First-principles data

With RPBE on rescaled r2SCAN geometries, we obtain for a freestanding 0.59 nm (001) film of tetragonal tantalum monoarsenide (#109) (4 atomic layers, unlike faces with the top one Ta-terminated, with 8.4 H atoms/nm² adsorbed in an ordered layer on the top face) (remark: not checked against measurements) an adsorption energy per H atom (against ½ H2, negative if bound, without zero-point energy) of -0.84 eV.